{"formula": "chalcopyrite ZnGeAs2", "sg": "I-42d, #122", "xc": "PBE+D3", "computed E_LUMO − E_HOMO [eV]": 0.162}
{"formula": "tetragonal Pb4CdSe5", "sg": "I4/mmm, #139", "case": "substitutional aluminum impurity at the lead site (site 1 of 2), with 25% aluminum", "xc": "PBEsol", "computed E_LUMO − E_HOMO [eV]": 0.000}
{"formula": "trigonal ordered In0.5Ga0.5Se0.75Te0.25", "sg": "P3m1, #156", "case": "substitutional germanium impurity at the gallium site (site 1 of 2), with 12.5% germanium", "xc": "LDA", "computed E_LUMO − E_HOMO [eV]": 0.000}
{"formula": "LuSc2N3", "sg": "C2/m", "case": "Ba substituting for Lu, 1 in 5", "xc": "PBE", "remark": "doubtful: the moment doesn't fit the electron count, so bands are partly filled on this k-mesh", "computed E_LUMO − E_HOMO [eV]": 0.000, "computed widest gap in the density of states around EF [eV]": 0.208}
{"formula": "Cd3Hg3S2Se4", "sg": "P3m1", "case": "P substituting for Se (site 2 of 4), 1 in 12", "xc": "r²SCAN", "remark": "doubtful: the moment doesn't fit the electron count, so bands are partly filled on this k-mesh", "computed E_LUMO − E_HOMO [eV]": 0.000}
{"formula": "trigonal GaAlSbBi", "sg": "P3m1, #156", "case": "substitutional silicon impurity at the bismuth site, (0001) biaxial strain ε∥ = +0.75% (ordered-cell indexing), 25% Si", "xc": "PBEsol", "computed E_LUMO − E_HOMO [eV]": 0.000}
{"formula": "InAlPAs", "sg": "P3m1", "case": "neutral As vacancy (site 3 of 3), 36-atom cell", "xc": "HSE06", "computed E_LUMO − E_HOMO [eV]": 0.000}
{"formula": "trigonal Ga3Al3PSb5", "sg": "P3m1, #156", "case": "substitutional tin impurity at the aluminum site (site 2 of 3), site fraction 1/9", "xc": "PBEsol", "computed E_LUMO − E_HOMO [eV]": 0.000}
{"formula": "t-Te", "case": "iodine substitutional, with 5.56% iodine", "xc": "LDA", "computed E_LUMO − E_HOMO [eV]": 0.000}
{"formula": "HfPtSi", "sg": "Pnma", "xc": "HSEsol", "computed E_LUMO − E_HOMO [eV]": 0.000}
{"formula": "Sb6SeTe8", "sg": "Cm", "case": "neutral Se-on-Te antisite (site 4 of 5), 30-atom cell", "xc": "PBEsol+D3(BJ)", "computed E_LUMO − E_HOMO [eV]": 0.182}
{"formula": "In2Ga2PAs3", "sg": "Pmm2", "xc": "PBE", "computed E_LUMO − E_HOMO [eV]": 0.000}
{"formula": "rhombohedral B6P", "sg": "R-3m, #166", "case": "neutral boron antisite on the phosphorus site, periodic cell with 28 atoms", "xc": "r2SCAN0", "computed E_LUMO − E_HOMO [eV]": 0.000}
{"formula": "MgCdZn2O4", "sg": "R3m", "case": "P substituting for O (next to 3 Cd and 1 Zn), 25% P", "xc": "WC", "computed E_LUMO − E_HOMO [eV]": 0.000}
{"formula": "hexagonal ordered W0.5Mo0.5Se2", "sg": "P-6m2, #187", "case": "substitutional antimony impurity at the selenium site (next to 3 W), with 25% antimony", "xc": "r²SCAN", "computed E_LUMO − E_HOMO [eV]": 0.000}
{"formula": "trigonal SnSi5Ge6", "sg": "P31m, #157", "xc": "GFN1-xTB (tight binding)", "computed E_LUMO − E_HOMO [eV]": 0.194}